Calculated properties

| Formula | System | Method | Remark | Shift on doping of the fourth-lowest level into which the conduction band edge splits (majority spin) [eV] | Spectral weight of the fourth-lowest level into which the conduction band edge splits (majority spin) [%] |
|---|---|---|---|---|---|
| 2H-phase MoS2 (P63/mmc) with 6.25% substitution of F for S (dopant density 2.3×10²¹ cm⁻³) | bulk, supercell with neutral dopants, fixed undoped r2SCAN+rVV10 lattice, Wyckoff site symmetry m, spin-orbit coupling omitted | LAK on r²SCAN+rVV10 geometries | not checked against measurements; another form is close in energy, and other methods may prefer it | 0.212 | 27 |